First-principles data

[rev-vdW-DF2] clean copper (111) surface, ordered monolayer of the phosphonic acid C10H6F17O3P (R-PO(OH)2 → RPO3H* + ½ H2, R = 1H,1H,2H,2H-perfluorodecyl), grafting density 3.04 molecules/nm², 1 per simulation cell: number of tail bonds in the gauche conformation = 0 per cell, mean number of adsorbate–substrate bonds = 3 per molecule, avg. bond length, adsorbate O to substrate Cu = 2.17 angstrom
[DFT-r2SCAN] C at the Ir Σ11 (113) symmetric tilt GB with [1-10] tilt axis (fcc), A = 0.86 nm² per solute (remark: only its sign was checked against measurements): change in Griffith work of interfacial separation per solute atom (Rice-Wang, negative if embrittling), solute at the energetically preferred site on either fracture surface = -1.77 eV, segregation-induced change in ideal work of fracture per unit area, solute at its most stable site on either fracture surface = -0.33 J/m^2
[B3LYP-D4/C-PCM] first transition state for hydrolysis of the Ge-Si bond of the SiGe cluster model GeH2(OH)-SiH3 in aqueous solution, 3 further explicit waters, in pure water, direct path with no adduct; at this point: Ge-O forms, Ge-Si breaks and H transfer: length of the Ge–Si bond to the leaving group = 3.479 angstrom, magnitude of the imaginary vibrational frequency = 60 cm⁻¹, length of the forming Ge–O bond = 1.844 angstrom, angle of the bond being formed to the leaving-group bond = 171 °
[DFT-r2SCAN] amorphous form of Ga2O3, O atom (bonded to 3 Ga; 3.83 Å from the defect) at interstitial H (charge +1; as a hydroxyl; nearest metals Ga at 2.3 Å, Ga at 2.4 Å, Ga at 2.4 Å, Ga at 2.8 Å and Ga at 3.0 Å) (remark: such values missed their lab check; a learned potential made the glass): ¹⁷O quadrupolar coupling constant C_Q = 5.24 MHz, quadrupolar asymmetry = 0.31
[transition-state theory on rev-vdW-DF2//r2SCAN+rVV10] amorphous SiO2 with 4.1×10¹⁴ OH/cm², trichloro(cyclopentadienyl)hafnium adsorbed on a full inhibitor layer of (dimethylamino)trimethylsilane (bound by SiMe3(NMe2) + H* → SiC3H9* + C2H7N; 2.8 per nm²), less one molecule per cell,, 1.45 nm² slab cell, gas phase at 10 Pa (remark: not checked against measurements; one patch of a glass that a learned potential made; the slab has a lower form; with estimated vibrations): common logarithm of the fraction of sites occupied by the intact molecule at equilibrium at 250 °C, disregarding reactions = -8.2
[r2SCAN+rVV10] 180° domain wall parallel to (11-20) in ZnSe (wurtzite, P6_3mc), armchair inversion domain wall, biaxial strain of +3% normal to the polar axis: ⟨d(Zn)⟩ in the domain interior = 2.479 angstrom, average length of the bonds formed by Zn at the domain boundary = 2.484 angstrom, mean bond length about Zn atoms at the energy maximum along the wall-migration path = 2.473 angstrom
[DFT-r2SCAN] the Σ99 (557)[1-10] symmetric tilt grain boundary in fcc Au (remark: a lower structure may exist; may depend on the cell's size): minimum Au-Au internuclear distance = 2.79 angstrom
[r2SCAN+rVV10] one Cu adatom on Si(111):H (one H on each surface Si) (remark: the adatom is metastable, as it's lower once it enters or rearranges the surface): nearest-neighbour distance to H at the preferred adsorption site = 1.74 angstrom, adsorption height at the most stable site, measured from the clean surface's topmost atom = -0.33 angstrom, net atomic charge from Bader analysis at the most stable site = 0.37 e, absolute Hirshfeld spin moment of the adatom at its most stable site = 0.03 μ_B
[DFT-PBEsol] Al3Ta (I4/mmm), Al on Ta's site paired with one Ta vacancy, D022 structure (remark: the same calculation in r2SCAN missed its lab check on diffusion in compounds): effective formation energy at 300 °C and exact stoichiometry = 3.39 eV
[r2SCAN-D4//ωB97X-D3(BJ)] gas-phase bond fission of Si2HCl5 yielding Si(SiCl3)Cl2 + H, parent molecule: pentachlorodisilane (remark: not checked against measurements): bond strength (BDE, 0 K) = 3.53 eV
[transition-state theory on optB88-vdW//r2SCAN+rVV10] Ru(0001) at full monolayer H* coverage on fcc sites, reaction Ru(EtCp)2 → C14H17Ru* + H* (by C-H scission; Ru(EtCp)2 = bis(ethylcyclopentadienyl)ruthenium), 1.01 nm² slab cell, gas phase at 10 Pa (remark: r2SCAN+rVV10 missed its lab check on sticking probabilities; another reaction may be faster; assumes that the H is carried off): base-10 logarithm of the per-site net rate in s⁻¹ at 150 °C, assuming no competing reactions = -9.3, base-10 logarithm of the per-site net rate in s⁻¹ at 250 °C, assuming no competing reactions = -7.7, base-10 logarithm of the per-site net rate in s⁻¹ at 350 °C, assuming no competing reactions = -6.7, base-10 logarithm of the per-site net rate in s⁻¹ at 450 °C, assuming no competing reactions = -5.9
[RPBE] Ta segregated to the coincidence interface between Mo(110) and N-terminated wurtzite AlN(000-1), solute coverage 1 atom per 0.84 nm², 6:5 coincidence cell, 19.5° rotation, AlN strained 1.4% and -0.6% (remark: not checked against measurements; an idealized interface, with no sites tried inside the AlN): energy change on moving the solute from a substitutional site in bulk Mo to the most stable segregation site = -0.17 eV
[ωB97X-D3(BJ)] metathesis reaction MoO2F2 + BH3 → MoH(O)2F + BH2F in the gas phase: r(Mo–H) for the bond formed in the first product = 1.70 angstrom, Mayer bond order of the new Mo-H bond in the first product = 0.93, Mo Hirshfeld charge (first product) = 0.97 e, newly formed B–F bond distance in product 2 = 1.32 angstrom, Mayer bond order of the second product's new boron–fluorine bond = 1.21, charge on the boron centre in the second product by Hirshfeld partitioning = 0.26 e
[r2SCAN+rVV10] hydroxylated α-Al2O3(0001) slab bearing 15.3 bridging OH per square nanometer of surface, band of the O-H stretch of OH bonded to two Al (one mode per cell) at the reacting site before the step O-H* + O-MoF5* → (O)2MoF4* + HF (earlier: MoF6 binds at O-H and loses F as HF), in-plane cell area of 1.4 nm²: average length of the stretching bonds = 0.958 angstrom, axial component of the bond's Cartesian interatomic force constant = 50.9 eV/Å²
[TASK] H_i near the a-Al2O3/a-InGaZnO4 interface, amorphous InGaZnO4 layer, 4.5 Å away from interface 1, bonded to 1 oxygen when the charge is +1 and to 1 gallium when it is -1 (remark: one site in one model; shallow levels aren't counted; its depth differs with its charge): stable charge state at the VBM of amorphous InGaZnO4 = 1 e, stable charge state at the CBM of amorphous InGaZnO4 = -1 e
[ωB97M-V//ωB97X-D3(BJ)] gaseous AsMe2, name: dimethylarsenic (remark: not checked against measurements): vertical ionisation energy (VIE) = 7.89 eV, EA_v = 0.55 eV, adiabatic electron affinity (AEA) = 0.64 eV, vertical electron detachment energy of the anion = 0.65 eV
[DFT-r2SCAN] a-InGaZnO4 at a low density of 4.75 g/cm³, O atom (bonded to 1 In, 1 Ga and 1 Zn; 2.90 Å from the defect) at an O vacancy holding one H (charge +1; as H on metal; the missing O was bonded to 2 In, 1 Ga and 1 Zn; nearest metals Ga at 2.0 Å, In at 2.0 Å, In at 2.5 Å, Zn at 2.8 Å and Zn at 3.5 Å) (remark: such values missed their lab check; a learned potential made the glass): ¹⁷O quadrupolar coupling constant C_Q = 6.43 MHz, quadrupolar asymmetry = 0.32
[DFT-r2SCAN] amorphous In-Ga-Zn oxide (In:Ga:Zn = 1:2:1), O atom (neighbours Ga at 1.86 Å (which has 3 O), Ga at 2.01 Å (5 O), In at 2.14 Å (6 O), Zn at 2.21 Å (5 O); 3.04 Å from the defect) at an O vacancy (charge +1; the missing O was bonded to 1 In, 2 Ga and 1 Zn; nearest metals Ga at 1.8 Å, In at 2.4 Å, Ga at 2.4 Å, Zn at 2.4 Å and Ga at 3.5 Å) (remark: not checked against measurements; a learned potential made the glass; this form is never the stable one in HSE06): oxygen-17 isotropic hyperfine coupling (HFC) = -43.3 MHz, principal value of A(¹⁷O) with the smallest magnitude = -32.0 MHz, ¹⁷O hyperfine coupling A_yy (intermediate-magnitude principal value) = -32.2 MHz, largest-magnitude principal value of the ¹⁷O hyperfine tensor = -65.7 MHz
[PBEsol on r2SCAN+rVV10 geometries] rutile TiO2 with 2 Y for Ti and 1 O vacancy in 8 formula units, lowest arrangement found, (110) film at -2% biaxial strain, space group P1, the ideal rutile cell's axes a ≤ b (remark: not checked against measurements; for one orientation of the dopants): average a-axis dynamical effective charge of titanium = 5.07 e, mean Ti BEC along b = 5.07 e, average c-axis Born charge of titanium = 5.82 e, average a-axis dynamical effective charge of yttrium = 3.98 e, mean Y BEC along b = 4.00 e, average c-axis Born charge of yttrium = 4.71 e
[HSE06 on r2SCAN geometries] amorphous Ga-Zn oxide (Ga:Zn = 1:1), Ga atom (neighbours O at 1.80, 1.83, 1.91 and 1.96 Å; nearest metal Zn at 2.83 Å; 3.11 Å from the defect) at an O vacancy (charge +1; the missing O was bonded to 1 Ga and 3 Zn; nearest metals Zn at 1.6 Å, Zn at 1.7 Å, Zn at 2.4 Å, Ga at 3.1 Å and Ga at 3.3 Å) (remark: not checked against measurements; a learned potential made the glass; this method's Ga and In couplings were 30 to 70% too small in two measured radicals; the isotropic part lacks core polarization; this form is never the stable one in HSE06): a_iso for ⁶⁹Ga = 37.4 MHz, principal ⁶⁹Ga hyperfine coupling constant of smallest magnitude = 36.7 MHz, principal ⁶⁹Ga HFCC (middle in magnitude) = 36.9 MHz, principal ⁶⁹Ga hyperfine coupling constant of largest magnitude = 38.5 MHz
[DFT (LDA)] polar orthorhombic (Pca21) Hf0.5Zr0.5O2 with Ca on 6.25% of the cation sites and compensating vacancies on 3.12% of the O sites, (001) film at +2% biaxial strain, one quasi-random Hf15Zr15Ca2O62 cell, single domain, axis 1 the long one and 3 along the polarization as counted from fluorite (remark: not checked against measurements): piezoelectric tensor element e33 = -1.78 C m⁻², piezoelectric tensor element e31 = -1.57 C m⁻², piezoelectric tensor element e32 = -1.59 C m⁻², piezoelectric tensor element e15 = -0.32 C m⁻², piezoelectric tensor element e24 = 0.51 C m⁻²
[ωB97M-V//ωB97X-D3(BJ)] gaseous SnF3I, name: trifluoroiodotin: cation relaxation energy (E_relaxed − E_neutral geometry) = -0.50 eV, energy of the optimised anion relative to the vertically formed anion = -1.17 eV
[DFT-r2SCAN] amorphous In-Ga-Zn-O (In:Ga:Zn = 2:1:1), O atom (bonded to 1 Ga and 2 Zn; 3.24 Å from the defect) at an O vacancy holding one H (charge +1; as H on metal; the missing O was bonded to 1 In, 1 Ga and 1 Zn; nearest metals Ga at 1.8 Å, In at 2.3 Å, Zn at 2.6 Å, Ga at 3.3 Å and Zn at 3.5 Å) (remark: not checked against measurements; a learned potential made the glass; without the cell's charged background, about 0.2 eV higher per unit of positive charge; with the core hole its sign may differ): initial-state contribution to the O 1s binding energy shift from the average over O atoms in the defect-free film = -0.11 eV, O 1s binding energy shift in the initial-state approximation, relative to the same atom without the defect = 0.22 eV
[LAK with a full core hole on r2SCAN geometries] amorphous In-Ga-Zn-O (In:Ga:Zn = 5:1:3), O atom (neighbours Ga at 1.85 Å (which has 4 O), In at 2.06 Å (4 O), In at 2.14 Å (5 O); 2.52 Å from the defect) at an O vacancy (charge 0; the missing O was bonded to 4 In; nearest metals In at 1.8 Å, In at 2.2 Å, In at 2.3 Å, In at 2.5 Å and In at 3.7 Å), broadening width 1 eV, energies corrected to reproduce the experimental peak in ZnO (remark: such values missed their lab check; a learned potential made the glass): O K-edge onset energy (σ = 0.25 Mb) = 531.27 eV, centre of gravity of the oxygen K-edge X-ray absorption spectrum over 528–548 eV = 538.39 eV, E_peak (O K-edge XAS, peak 1 of 3) = 533.6 eV, energy position of oxygen K-edge XANES peak 2 of 3 = 539.7 eV, hν at O K-edge XAS peak 3 of 3 = 544.3 eV
[RPBE//rev-vdW-DF2] SiBr2CH3* → SiBrCH3* + Br* on C49 TiSi2(021) (Si-terminated, a < c < b setting) (remark: not checked against measurements): ΔE_rxn (species adsorbed separately) = -0.54 eV
[DD-RSH-CAM] zinc-blende InAs (F-43m), interstitial B: shortest B–As separation, defect charge +1 = 1.84 angstrom
[detailed balance with unit sticking on r2SCAN+rVV10//rev-vdW-DF2] WO3 adsorbate on W(110) (remark: the same calculation in rev-vdW-DF2 missed its lab check on binding energies): base-10 logarithm of the desorption rate constant in s⁻¹ at 200 °C = -52.9, base-10 logarithm of the desorption rate constant in s⁻¹ at 300 °C = -40.7, base-10 logarithm of the desorption rate constant in s⁻¹ at 400 °C = -32.1
[HSE06-D3//r2SCAN+rVV10] adsorbed RuO4 on a bare monoclinic HfO2 (-111) surface, adsorbed as the whole molecule, 0.76 per square nanometre (remark: not checked against measurements; the gap nearly closes, so it's sensitive to the cell and method): adsorption energy (negative if bound) = -1.08 eV
[DFT (LDA)] anatase TiO2:Al,Cl (2 Al replacing Ti, 2 Cl replacing O, 8-formula-unit cell), lowest-energy arrangement identified, zero stress, space group P-1, ideal anatase cell setting with a ≤ b (remark: the same calculation in r2SCAN+rVV10 missed its lab check): soft-mode frequency (E ∥ a) = 282 cm⁻¹, soft-mode frequency along the b axis = 183 cm⁻¹, frequency of the soft mode polarized along c = 178 cm⁻¹, fraction of the a-axis ionic permittivity due to the soft mode = 0.39, fractional soft-mode contribution to ε_ion along b = 0.22, ratio of the soft-mode dielectric strength to the ionic permittivity along c = 0.12
[DFT-r2SCAN] boron arsenide (F-43m), ISF lying in the (111) plane, n = 2×10²⁰ cm⁻³ (remark: not checked against measurements): fault energy per unit area = 62.8 mJ/m²
[PBE0-D3(BJ)] gas-phase reaction SbBr3 + H2O → SbBr2(OH) + HBr (remark: not checked against measurements; the saddle lies below the separated products; the barrier from the reactants' complex may be much higher): apparent enthalpy barrier of the single step at 298 K, relative to infinitely separated reactants = 44.3 kJ mol⁻¹, entropic term ΔS‡ of the one-step barrier at 298 K and 1 bar, measured from separated reactants = -139 J/(mol K)
[HSE06 on r2SCAN+rVV10 geometries] ferroelectric orthorhombic (Pca2_1) HfO2 with 4.69% uncompensated oxygen vacancies (per O site), polar–spacer layer exchange pathway, uniform ferroelectric switching in a Hf32O61 supercell at zero stress (remark: not checked against measurements): ferroelectric switching barrier = 73.1 meV per formula unit